Computed values

Task: estimate the HISS result for a regular O atom (as a self-trapping site) near the interface of amorphous Al2O3 on amorphous InGaZn4O7 (1.8 Å into the amorphous Al2O3 from interface 1, at a site bonded to 2 Al) (remark: one site in one model; shallow levels aren't counted).
Answer: only stable charge state within the gap of amorphous InGaZn$_4$O$_7$ 0.00 e

Task: estimate the TASK result for a regular Zn atom (as a self-trapping site) near the interface of amorphous HfO2 on amorphous InGaZn4O7 (4.4 Å into the amorphous InGaZn4O7 from interface 2, at a site bonded to 4 O) (remark: one site in one model; shallow levels aren't counted).
Answer: only stable charge state within the gap of amorphous InGaZn$_4$O$_7$ 0.00 e